First-principles data

Compound & Symmetry & System & Theory & Remark & Result & measured \\
\hline
FeCo$_{2}$Pt & #10 & +3.38% shear strain between [010] and [100] & GGA-PBEsol & - & N(E) within ~0.2 eV of E$_{F}$ 0.916 states/eV per atom; Fermi-surface average of v$_{F}$ 2.955 10⁵ m/s; spin polarization around the Fermi energy -59.78 %; maximum spin magnetic moment on a single atom 2.660 μB; total energy per atom referenced to zero strain 5.499 meV per atom; shear stress τ 4.283 GPa & - \\
LuTl$_{3}$ & #221 & - & rSCAN & - & Fermi-surface average of v$_{F}$ 7.496 10⁵ m/s & - \\
γ-gallium selenide & #160 & +2.4% biaxial strain in the (0001) plane, other dimensions held & LDA & doubtful: the gap is so narrow that the bands may be inverted & orientationally averaged effective hole mass (harmonic average) 0.103 mₑ & GaSe (phase not stated): hole mass 0.5 m_e (density-of-states, approximate value, p-type, Hall constant) \\
RbNiP$_{3}$O$_{9}$ & #188 & - & PBE+U & - & magnetic moment 0.00 μB/atom & - \\
θ-tantalum nitride & - & - & SCAN & - & N(E) within ~0.2 eV of E$_{F}$ 0.030 states/eV per atom & - \\
ScAlN$_{2}$ & #12 & - & GGA-PBEsol & - & orientationally averaged effective hole mass (harmonic average) 0.411 mₑ & - \\
ThCo$_{2}$Ge$_{2}$ & #129 & spins ferromagnetic & r²SCAN & doubtful & E$_{f}$ -0.53 eV/atom & - \\
MgCd$_{3}$Zn$_{4}$O$_{8}$ & #156 & -0.5% uniaxial strain along [0001] & MACE-MPA-0 (machine-learned potential) & - & atomic volume 14.0 A^3/atom & - \\